an In vacancy near the interface of Al2O3 on cation-terminated In0.5Ga0.5As(001), 9.3 Å into the In0.5Ga0.5As from interface 2, the lower cation-terminated (001) face of In0.5Ga0.5As against Al2O3, at a site bonded to 4 As / TASK (remark: one site in one model; a metastable level in HSE06; the defect moves or rebonds away from this site; the same calculation in HSE06 missed its lab check) / thermodynamic charge transition level ε(+3/+2) referenced to the In₀.₅Ga₀.₅As valence band maximum 0.13 eV / thermodynamic charge transition level ε(+1/-1) referenced to the In₀.₅Ga₀.₅As valence band maximum 0.18 eV